Calculated properties

compound; space group; case; method; remark; result
reaction Ru(cod)(CO)3* → Ru(cyclo[CCH2CH2CHCHCH2CH2CH])(CO)3* + H* on Ru(0001); -; cod: 1,5-cyclooctadiene; harmonic transition-state theory on r2SCAN+rVV10//rev-vdW-DF2; "the same calculation in rev-vdW-DF2 missed its lab check on barriers; a ligand is bound by another atom than usual; an adsorbate's ring lies on the surface, and has nearly left its metal"; common logarithm of the rate constant of the back reaction in s⁻¹ per site, at 300 °C and unit coverages 3.9
(001)-oriented polar orthorhombic HfO2 (space group Pca2_1) between short-circuited niobium-terminated NbN(111) electrodes; -; abrupt monodomain MFM stack, ferroelectric of 8 cation layers, rs-NbN strained to its lattice, P with respect to cubic fluorite; RPBE on r2SCAN+rVV10 geometries; "the same calculation in r2SCAN+rVV10 missed its lab check; includes any change in the interface's bonding"; ΔφBn on switching P from pointing toward the electrode to pointing away from it -0.83 eV
substrate-free HfO2 film 5 cation layers thick, cut parallel to the (111) plane of the non-polar Pbcn crystal; -; indexing cell 4.9 Å × 5.7 Å × 5.2 Å, HF uptake of 1 per 48 Å² per side; one-shot HSE06 on r2SCAN+rVV10 orbitals and geometries; "not checked against measurements; it may have no barrier to the lower form; only metastable"; "specific surface energy (mean of both faces, relative to the crystal and free HF at 0 K) 0.55 J/m2; relative energy ΔE taking the bulk m-phase (P21/c) and isolated HF at 0 K as zero 230.2 meV per cation"
thermal (non-plasma) ALD of Ni onto Ni(111) with sequential Ni(iPr-dad)2 and N2O exposures, Ni(iPr-dad)2 first; -; doses: 10 Pa for 2 s then 100 Pa for 10 s, with 5 s purges, iPr-dad: 1,4-diisopropyl-1,4-diazabutadiene; a mean-field microkinetic model on r2SCAN+rVV10//rev-vdW-DF2 (worse than guessing on published processes); "this model missed its lab check; the model has no sink for the precursor's carbon, so any that stays limits growth; self-limited growth"; "net Ni GPC at 300 °C 1.4 atoms/nm²; net Ni GPC at 400 °C 1.5 atoms/nm²"
crystalline SiGe (F-43m) containing 6.25 Zn_Ge impurities per hundred Ge sites (1.5×10²¹ cm⁻³); -; long-range-ordered alloy, regularly spaced neutral dopants, constrained to the pristine r2SCAN cell, no SO coupling; LAK on r2SCAN geometries; not checked against measurements; theoretical undoped host band gap 1.112 eV
ordered In0.125Al0.875N; Cm, #8; Pd_Al defect, chemically ordered alloy, 2a site, 4 N neighbors, mean bond length 1.91 Å; r2SCAN with HSE06 band edges; -; "zero-phonon transition energy for hole capture by the q = -1 defect 2.40 eV; lattice relaxation energy for hole capture by the -1 charge state 0.46 eV; mean phonon energy of the q → q + 1 hole-capture transition with q = -1 72 meV; lower-bound estimate of the Huang–Rhys parameter S for hole trapping in charge state -1 6.5; classical activation barrier to radiationless hole capture at a centre of charge -1 2.02 eV; luminescence band width at 300 K for capture of a hole by the defect with charge -1 0.46 eV"
NbSi2; P6222, #180; Mg diffusion by exchange with a vacancy, on the Si sublattice, in a pair with one Si vacancy; RPBE on r2SCAN geometries; not checked against measurements; impurity–vacancy binding energy (positive if attractive) 0.15 eV
a 3-atom Au cluster on monolayer MoTe2; -; unreacted with the surface; r2SCAN+rVV10; "this method missed its lab check; the flat form may be barely stable, or a saddle"; ΔE(upright or heaped − flat-lying) -0.64 eV
amorphous mixed oxide of indium, gallium and zinc in the atomic proportions 1:1:2; -; "In atom (bonded to 6 O; 2.97 Å from the defect) at interstitial H (charge +1; as a hydroxyl; nearest metals Zn at 2.4 Å, Zn at 2.6 Å, Zn at 2.8 Å, Ga at 2.9 Å and In at 3.0 Å)"; HSE06 on r2SCAN geometries; "such values missed their lab check, which had only other elements; a learned potential made the glass; includes a lasting rearrangement of the glass"; C_Q(¹¹⁵In) 245 MHz
Cu monomer on Al(111) with a quarter of the first-layer atoms replaced by Bi; -; -; transition-state theory on r2SCAN+rVV10; "not checked against measurements; the adatom is metastable, as it's lower once it enters or rearranges the surface; the adatom is partly embedded, or the surface buckles under it; the added element's arrangement is assumed; the prefactor is assumed, and may be tenfold off"; "jump rate per path along the easiest diffusion direction at 25 °C 2.3e+06 s⁻¹; jump rate per path along the easiest diffusion direction at 100 °C 5.7e+07 s⁻¹; jump rate per path along the easiest diffusion direction at 250 °C 2.4e+09 s⁻¹; jump rate per path along the easiest diffusion direction at 400 °C 2e+10 s⁻¹"
α-Al2O3; R-3c, #167; C_Al-Y_Al pair, charge 0, spin 1/2, about C1 symmetry, nucleus: O with 1 C at 1.38 Å, 2 Al at 1.94 to 2.17 Å and 1 Y at 2.29 Å, 1.38 Å from the atom with the most spin; HSE06; -; "¹⁷O A-tensor eigenvalue of smallest magnitude 0.20 MHz; ¹⁷O HFC principal value Aii (second largest in magnitude) -2.16 MHz; ¹⁷O HFC principal value Aii (greatest in magnitude) -45.2 MHz; core spin-polarisation contribution to A_iso(¹⁷O) 9.42 MHz"
amorphous mixed oxide of indium, gallium and zinc in the atomic proportions 1:3:6; -; "Ga atom (neighbours O at 1.82, 1.82 and 1.88 Å; H at 1.62 Å; nearest metal Zn at 2.85 Å; 1.62 Å from the defect) at an O vacancy holding one H (charge +1; as H on metal; the missing O was bonded to 1 Ga and 3 Zn; nearest metals Ga at 1.7 Å, Zn at 2.0 Å, Zn at 2.1 Å, Zn at 2.6 Å and Zn at 3.4 Å)"; r2SCAN ΔSCF; "not checked against measurements; a learned potential made the glass; without the cell's charged background, about 0.2 eV higher per unit of positive charge"; Ga 2p core-level shift (CLS) from the mean Ga binding energy in the pristine film 0.06 eV
bare monoclinic ZrO2(-111); -; Mo atom (bonded to O and 4 Cl, and to O of the surface) of intact adsorbed MoOCl4, coverage 0.75 per nm²; HSE06 ΔSCF on r2SCAN+rVV10 geometries; "its lab check passed, but had no case like this; partly dissociated, with a bond stretched by over 18%; its calibration, in a metal, may not carry over; less sure, as electrons probably drifted into a level that the hole pulls down; functionals disagree widely; less sure for a transition metal in a compound"; Mo 3d5/2 binding energy (referenced to the vacuum level of the adsorbate-free surface, calibrated to one measured line) 238.60 eV
reaction Ir(EtCp)(chd)* + O* → Ir(EtCp)* + cyclo[CH(O)CHCH2CH2CHCH]* on Ir(111) precovered with 5.0 O per nm²; -; 1.61 nm² cell, chd: 1,3-cyclohexadiene; r2SCAN+rVV10//rev-vdW-DF2; "the same calculation in rev-vdW-DF2 missed its lab check on clean surfaces' barriers; an adsorbed state may be short-lived; the barrier may be too high, as the path starts above the reactants' lowest state; a lower path, on which other bonds change too, may exist; the barrier may be too low, as DFT didn't follow the whole path; the path may rise further; only an estimate, as no saddle converged"; activation energy relative to the separately adsorbed reactants 2.32 eV
pristine AlN(10-10); -; "F atom (in C5H2F5O2; bonded to C; one of 4 alike) of reacted hexafluoroacetylacetone (enol) (split into C5H2F5O2 (on Al and N) and F (on Al)), θ = 1.08 nm⁻²"; PBEsol ΔSCF on r2SCAN+rVV10 geometries; "not checked against measurements; other products may be lower"; F 1s binding energy shift with respect to F bonded to C in Hhfac vapor, average of 6 like atoms -1.03 eV
hydrolytic cleavage of the silicon–oxygen bond of the low-k organosilicate model compound Si(CH3)(OH)2-OSiH3 by H3O⁺ in aqueous acid; -; without additional explicit water molecules, etchant 1 mol L⁻¹, associative route; ωB97M-V/C-PCM//B3LYP-D4; "this method missed its lab check; with so few waters the separated reactants lie too high, so the etchant seems too reactive"; "Gibbs free energy of association of the separated reactants into the reactant complex at 25 °C -18.0 kJ/mol; ΔG of TS1 for Si-O bond formation at 25 °C with respect to the separate reactants 37.3 kJ/mol; Gibbs free energy change for forming the intermediate adduct from the separated reactants at 25 °C 31.1 kJ/mol; ΔG of TS2 vs. separated reactants (Si–O cleavage, 25 °C) 36.2 kJ/mol; Gibbs free energy of the product complex relative to the separated reactants at 25 °C 3.0 kJ/mol"
c-BN; -; C_N-Mg_B pair, charge +1, spin 1/2, about C1 symmetry, nucleus: B with 4 N at 1.53 to 1.56 Å, 1.53 Å from the atom with the most spin, mean of 2 alike; HSE06; "probably depends on the cell's size; in a test radical the isotropic part was over 25% off the all-electron value"; "isotropic hyperfine parameter a for ¹¹B -15.8 MHz; ¹¹B anisotropic hyperfine constant b (A∥ = a + 2b) 1.76 MHz"
Ni(cyclo[C(CHCH3)CHCHCHCH])(EtCp) adsorbed on Ni/Si-terminated NiSi(010) (axes b < a < c); -; -; rev-vdW-DF2; "this method missed its lab check; an adsorbate's ring lies on the surface, and has nearly left its metal"; reaction energy of formation from solid nickel, gaseous CH4 and gaseous H2 11.79 eV
ordered Hf0.5Zr0.5O2; P-1, #2; Rh_Zr defect, ordered alloy, chemical potentials referenced to the elemental phases; HSE06; "a hybrid suits this metal reservoir poorly; not checked against measurements"; "defect formation energy at mid-gap 9.00 eV; favored charge state for the Fermi level at the gap center -1 e; energy of formation for net charge +1 with the electron chemical potential at the VBM 9.00 eV; energy of formation for net charge 0 with the electron chemical potential at the VBM 9.93 eV; energy of formation for net charge -1 with the electron chemical potential at the VBM 11.72 eV; energy of formation for net charge -2 with the electron chemical potential at the VBM 15.82 eV"
protolytic ligand exchange Al(N(CH3)2)3 + N2H4 → Al(N(CH3)2)2(NH2NH) + HN(CH3)2 in the gas phase; -; -; r2SCAN-D4//ωB97X-D3(BJ); -; enthalpy change from reactants to products at 298 K -0.7 kJ/mol
surface-hydroxylated bixbyite-structured In2O3(111) bearing 3.4 bridge-bonded OH per nm²; -; "surface In atom (bonded to 5 O; 1.5 Å below the adsorbate-free surface's top heavy atom) beside reacted Hf(NEtMe)4 (turned into C12H33HfN4 (with H from the slab, on O)), θ = 0.56 nm⁻²"; PBEsol ΔSCF on r2SCAN+rVV10 geometries; "its lab check passed, but had no case like this; its calibration, in a metal, may not carry over; other products may be lower; less sure, as electrons probably drifted into a level that the hole pulls down"; In 3d5/2 binding energy (referenced to the vacuum level of the adsorbate-free surface, calibrated to one measured line) 448.58 eV
amorphous In-Ga-Zn oxide (In:Ga:Zn = 3:2:1); -; "Ga atom (bonded to 4 O; 2.73 Å from the defect) at interstitial H (charge +1; as a hydroxyl; nearest metals Ga at 2.4 Å, In at 2.6 Å, Ga at 2.7 Å, Ga at 3.1 Å and Ga at 3.2 Å)"; LAK on r2SCAN geometries; "such values missed their lab check; a learned potential made the glass; includes a lasting rearrangement of the glass"; C_Q(⁷¹Ga) -11.6 MHz
amorphous InGaO_x (In/Ga = 2/1); -; "Ga atom (bonded to 6 O; 3.72 Å from the defect) at an O vacancy holding one H (charge +1; as H on metal; the missing O was bonded to 4 In; nearest metals In at 2.2 Å, In at 2.2 Å, In at 2.4 Å, In at 2.6 Å and In at 3.6 Å)"; r2SCAN; "such values missed their lab check; a learned potential made the glass"; "C_Q(⁷¹Ga) -12.1 MHz; EFG asymmetry parameter η 0.74"
the aqueous cleavage of the Ge-O bond of GeF3-OSi(OH)3 (a cluster model of a silicate of Ge) by water; -; 3 further explicit waters, in pure water, associative path; LC-ωPBE-D3(BJ)/SMD//B3LYP-D4; this method missed its lab check; "Gibbs free energy barrier at 25 °C (largest rise from the reactants or any preceding minimum) 48.8 kJ/mol; per-bond log10 TST rate (rate in s⁻¹) in water alone at T = 25 °C 4.2"
hydroxylated hexagonal La2O3(0001) (10.0 OH/nm²); -; "C atom (in C4H13N2OZr; bonded to 3 H and N; one of 4 alike) of the adsorbed product of the step O-Zr(NMe2)3* + H2O → O-Zr(NMe2)2(OH)* + HNMe2 (earlier: Zr(NMe2)4 binds at O-H and loses NMe2 as HNMe2), θ = 0.83 nm⁻²"; r2SCAN ΔSCF on r2SCAN+rVV10 geometries; "not checked against measurements; one of several forms of this termination; the surface is metastable, as it has a lower form; the product may have lower forms"; initial-state part of the C 1s shift (relative to C bonded to 3 H and N in gaseous Zr(NMe2)4, a mean over 8 such atoms) -1.01 eV
Si(100)-(2×1):F with one F on each dimer atom; -; "etch step (*Si)SiF3 + Br(g) → *Si• + SiBrF3(g) (Br• breaking the last Si-Si back bond; once the site has reacted with 2 F2), 1.18 nm^2 surface supercell"; rev-vdW-DF2//r2SCAN+rVV10; "r2SCAN+rVV10 missed its lab check on barriers; a barrierless path may exist; semilocal DFT tends to lower or remove radicals' barriers; without the halogen atom's spin-orbit coupling"; transition-state energy relative to the separated reactants 0.02 eV
cubic Y2O3; Ia-3, #206; Zn_Y defect, yttrium site having 6 oxygen neighbours, mean distance 2.28 Å, excess of spin-up over spin-down worth 1 μB at charge -2 and 0 μB at charge -3; r2SCAN; "it has rearranged away from the named sites; one charge is never the lowest (negative U); such energies were too low in their lab check"; vertical absorption energy for exciting an electron from the defect at charge -3 to the conduction band 1.69 eV
reaction of IrH2F4 with H2 to form IrH3F3 and HF in the gas phase; -; -; CCSD(T)//ωB97X-D3(BJ); "the same calculation in ωB97M-V missed its lab check on transition metals' reaction enthalpies; a species has a lower, rearranged form; strong spin-orbit coupling is left out; a species is a high-lying quartet, not what would really form"; enthalpy change from reactants to products at 298 K 57.2 kJ/mol
amorphous Si36O75H6 cell representing SiO2 with one OH per six silicon atoms; -; reaction Si-OH + HBr → Si-Br + H2O of one molecule with one Si-OH bond, at one 1.61 Å bond picked as typical, with the attacked Si bonded to 4 O, and the leaving O to 1 H and 1 Si at an angle of 121° to the bond, with the molecule beside it, before it reacts; r2SCAN+rVV10; the glass is a bond-switching model; "Si(attacked)–O(leaving) distance 1.60 Å; interatomic distance from the attacked Si center to the Br of the reacting molecule 4.06 Å; distance of the transferred hydrogen atom from the molecule's bromine atom 1.43 Å; r(leaving O···transferred H) 4.80 Å"
cubic Sc2O3; Ia-3, #206; V_Sc defect, scandium site having 6 oxygen neighbours, mean distance 2.12 Å, excess of spin-up over spin-down worth 0 μB at charge -1 and 1 μB at charge -2, charge -2 relaxed to a metastable form; DD-r2SCAN; "one charge is never the lowest (negative U); a lower electronic state was found; the carrier changes its orbital on the way; one vibration describes it poorly; from an extrapolated curve; such barriers missed their lab check, and real ones can be far lower"; classical electron capture barrier at charge -1 from the configuration coordinate diagram 0.00 eV
Pt(MeCp)Me3 adsorbed on bare Si0.5Ge0.5(100), with buckled dimers (p(2×2)); -; coverage 0.82 per nm², intact; r2SCAN+rVV10; "partly dissociated, with a bond stretched by over 18%; one random arrangement of the alloy; at best metastable, as a reacted form is lower in r2SCAN+rVV10"; adsorbate net charge from Bader analysis -0.39 e
amorphous In-Ga-Zn oxide (In:Ga:Zn = 2:1:2); -; "O atom (neighbours Zn at 1.95 Å (which has 4 O), Ga at 2.15 Å (5 O), In at 2.18 Å (6 O), In at 2.24 Å (6 O); 3.5 Å from the defect) at an O vacancy (charge 0; the missing O was bonded to 2 Ga and 1 Zn; nearest metals Ga at 1.3 Å, Zn at 1.9 Å, Ga at 2.7 Å, Zn at 2.8 Å and In at 3.4 Å)"; r2SCAN with a full core hole; "such values missed their lab check; a learned potential made the glass; includes a lasting rearrangement of the glass"; "O K-edge absorption onset shift relative to the same atom without the defect 0.19 eV; shift of the intensity-weighted mean energy of the O K-edge absorption vs. the same atom with the defect absent -0.13 eV"